First-principles data

According to optB86b-vdW, barium oxide (Ba4O3) (space group R-3m, rhombohedral) has a net magnetic moment μ of 0.00 μB/atom. At the r2SCAN level, Ca3CdO4 (space group Pm-3m) shows a net magnetic moment μ of 0.00 μB/atom. According to r2SCAN, CuAl2-type FeSn2 has a net magnetic moment μ of 0.00 μB/atom. At the r2SCAN level, pyrochlore Mn2Sb2O7 shows a net magnetic moment μ of 0.00 μB/atom. According to r²SCAN+rVV10, magnesium zinc selenide (MgZnSe2) (space group P-4m2, tetragonal) has a net magnetic moment μ of 0.00 μB/atom. At the r2SCAN level, Ir2TiAl (space group I4/mmm) shows a net magnetic moment μ of 0.00 μB/atom. According to r2SCAN, intermetallic DyTh3Pd12 (space group P4/mmm, tetragonal) (remark: 4f moments left out) has a net magnetic moment μ of 0.00 μB/atom. At the r²SCAN+rVV10 level, zinc thallium phosphide (Zn4TlP3) (space group R-3m, rhombohedral) shows a net magnetic moment μ of 0.00 μB/atom.